Simulation summary

GaN (P63mc) at a doping level of 1.2×10²¹ cm⁻³ (2.78% substitution of Ga by Ca), periodic dopants in the neutral charge state, lattice vectors of the r2SCAN-relaxed undoped host, spin-orbit effects omitted | LAK on r2SCAN geometries (remark: not checked against measurements; its carriers are neither clearly free nor bound; the valence band edge is ill-defined) | calculated mean energy of the minority-spin in-gap impurity band above the valence band maximum: 0.18 eV | calculated minority-spin in-gap impurity band minimum (energy above the VBM): 0.14 eV | calculated upper edge of the minority-spin impurity band in the gap, measured from the valence band maximum: 0.20 eV | occupancy of the minority-spin in-gap impurity band: 10 % | weight of the minority-spin in-gap impurity states on the Ca site: 7 % | contribution of the atoms neighboring Ca to the minority-spin in-gap impurity band: 46 %